Simulation summary

a free-standing (111) film of 6 cation layers cut from monoclinic (P21/c) ZrO2, bare, doped with 1 Sr for Zr and 1 O vacancy per 49 Å² cell, dopants in the outermost cation layer | r2SCAN+rVV10 (remark: not checked against measurements) | average effective coordination number of Sr 5.0 | mean Sr bond distance 2.474 angstrom | average Bader charge of Sr 1.64 e | smallest separation between strontium and a vacant oxygen site 1.90 angstrom | bond-vector change averaged over bonds far from the dopants 0.01 angstrom